Calculated properties

formula	space group	case	theory	ΔM$_{tot}$ of the cell on adding one He atom [μ_B]
RbKAl2Ta2O6F6	Imm2	interstitial He	r2SCAN meta-GGA	0.00